Simulation summary

orthorhombic CsAlTa4Te4 (Immm) / r2SCAN+rVV10 / net magnetic moment μ 0.00 Bohr magnetons per atom